DFT results

## MgLa₅Sc₂ (I4mm, tetragonal), neutral magnesium interstitial (Mgᵢ), 32-site supercell
HSE12 results
density of states within about 0.4 eV of the Fermi level: 0.896 states/eV per atom

## Fe3Pt (P63/mmc), (0001) surface, 19.2 Å film
DFT-PBEsol results
magnetic moment: 2.05 μB per atom

## Sc₂CF₂ (P3̄m1, trigonal), nanosheet, 2-layer-thick film
DFT (LDA) results
ionization energy: 5.39 eV

## YTi₂S₄I(101) (P4/mmm, tetragonal), 8.3 Å slab
DFT (LDA) results
remark: doubtful: the cells may differ in a second way, such as a distortion that only some of them made, so their differences needn't come from the stated change
density of states within about 0.2 eV of the Fermi level: 0.589 states/eV per atom